Calculated properties

TaP in I4_1md, No. 109, substrate-free layer, 1.09 nm thick, parallel to the (112) plane, asymmetric slab of 10 atomic layers, Ta-terminated top surface by PBEsol on rescaled r2SCAN geometries (remark: this method missed its lab check on elements' work functions) => work function (mean of the top and bottom faces) 4.21 eV
CN-covered Ir(111), surface cell area 1.03 nm² by rev-vdW-DF2 => work function (9.7 per nm²) 8.55 eV, mean Bader charge per adsorbate (9.7 per nm²) -0.34 e, work function (10.7 per nm²) 9.11 eV, mean Bader charge per adsorbate (10.7 per nm²) -0.30 e, work function (11.6 per nm²) 9.23 eV, mean Bader charge per adsorbate (11.6 per nm²) -0.27 e
pseudomorphic zinc on a bare TiN (111) surface terminated by titanium, 2 atomic layers thick by r2SCAN+rVV10 (remark: the slab's magnetism may be an artefact) => work function 4.51 eV, shortest distance from the first layer to substrate Ti 2.75 Å, Bader charge per atom of the first layer -0.46 e, magnitude of the top layer's Hirshfeld spin moment per atom 0.00 μB
bare copper(111), full inhibitor layer of trimethoxy(propyl)silane (bound by Si(nPr)(OMe)3 → SiC6H15O3* + ½ H2), supercell area 1.48 nm², surface density 2.0 molecules per nm² by r2SCAN+rVV10 (remark: the full layer is bonded otherwise than a lone molecule; the full layer is unfavourable at 200 °C and 100 Pa; this layer may not form) => work function 3.24 eV